Calculated properties

Calculations on YAu4Ga (P2/m) with r2SCAN yield a hyperbolic spectral bandwidth Δ(ħω) of 0.00 eV and an average interband contribution to Im(ε) in the 800–2500 nm range of 54.
With r2SCAN, we obtain for SrPd2SnSb (P4/nmm) a hyperbolic spectral bandwidth Δ(ħω) of 0.00 eV and an average interband contribution to Im(ε) in the 800–2500 nm range of 26.
With r2SCAN, we obtain for Pd2Mg4Y (P42/mnm, tetragonal) a hyperbolic spectral bandwidth Δ(ħω) of 0.00 eV and an average interband contribution to Im(ε) in the 800–2500 nm range of 45.
Calculations on Zn3Cu4Ni (Immm, orthorhombic) with r2SCAN yield a hyperbolic spectral bandwidth Δ(ħω) of 0.00 eV and an average interband contribution to Im(ε) in the 800–2500 nm range of 31.
With r2SCAN, we obtain for RuV3Zr2 (R-3m, rhombohedral) a hyperbolic spectral bandwidth Δ(ħω) of 0.00 eV and an average interband contribution to Im(ε) in the 800–2500 nm range of 51.
Calculations on Zn3Au4Y (R-3m, rhombohedral) with r2SCAN yield a hyperbolic spectral bandwidth Δ(ħω) of 0.00 eV and an average interband contribution to Im(ε) in the 800–2500 nm range of 41.
With r2SCAN, we obtain for Pd5ScY4 (P4/mmm, tetragonal) a hyperbolic spectral bandwidth Δ(ħω) of 0.00 eV and an average interband contribution to Im(ε) in the 800–2500 nm range of 9.2.
With r2SCAN, we obtain for InMg2Ca3 (Cmmm, orthorhombic) a hyperbolic spectral bandwidth Δ(ħω) of 0.00 eV and an average interband contribution to Im(ε) in the 800–2500 nm range of 14.
Calculations on ZrPd2Zn3 (P4mm) with r2SCAN yield a hyperbolic spectral bandwidth Δ(ħω) of 0.00 eV and an average interband contribution to Im(ε) in the 800–2500 nm range of 43.
Calculations on Al4Ca2Sr (Immm, orthorhombic) with r2SCAN yield a hyperbolic spectral bandwidth Δ(ħω) of 0.19 eV and an average interband contribution to Im(ε) in the 800–2500 nm range of 17.
With r2SCAN, we obtain for InTiHf3 (Cmcm, orthorhombic) a hyperbolic spectral bandwidth Δ(ħω) of 0.00 eV and an average interband contribution to Im(ε) in the 800–2500 nm range of 45.
Calculations on Zn3Ag2Y2 (C2/m, monoclinic) with r2SCAN yield a hyperbolic spectral bandwidth Δ(ħω) of 0.00 eV and an average interband contribution to Im(ε) in the 800–2500 nm range of 51.
Calculations on Ag5Mg (Cmmm, orthorhombic) with r2SCAN yield a hyperbolic spectral bandwidth Δ(ħω) of 0.00 eV and an average interband contribution to Im(ε) in the 800–2500 nm range of 12.
Calculations on AuRh2Mg5 (Pbam, orthorhombic) with r2SCAN yield a hyperbolic spectral bandwidth Δ(ħω) of 0.00 eV and an average interband contribution to Im(ε) in the 800–2500 nm range of 38.
Calculations on In2Mg5 (Ibam, orthorhombic) with r2SCAN yield a hyperbolic spectral bandwidth Δ(ħω) of 0.00 eV and an average interband contribution to Im(ε) in the 800–2500 nm range of 45.
Calculations on PdPt14Ge (Cmmm) with r2SCAN yield a hyperbolic spectral bandwidth Δ(ħω) of 0.00 eV and an average interband contribution to Im(ε) in the 800–2500 nm range of 51.